When CsTeSe3 [P21/c] is calculated with r²SCAN, the theoretical density is 4.67 g/cm3, the energy relative to competing phases is -21 meV/atom and the E$_{coh}$ per atom is 2.67 eV atom⁻¹.